{"formula": "Ga2AlAs3", "sg": "No. 8", "case": "Cm order with 44% unlike pairs", "xc": "DFT (PBEsol)", "energy relative to the Cm order with 50% unlike pairs [meV/atom]": -0.275}
{"formula": "ZnCdP2S6", "case": "sheet, +2% biaxial strain in its plane", "xc": "HSE06 hybrid DFT", "electron affinity [eV]": 4.04}
{"formula": "NaCuSe", "sg": "No. 129", "case": "+2% uniaxial strain along [110], other dimensions held", "xc": "HSE06 hybrid DFT", "calculated smallest direct gap [eV]": 1.205}
{"formula": "cubic AlP", "case": "+2.25% shear strain between [110] and [001]", "xc": "PBE+D3", "remark": "doubtful: it includes the strain energy of another functional's geometry", "energy relative to the unstrained cell [meV/atom]": 2.056}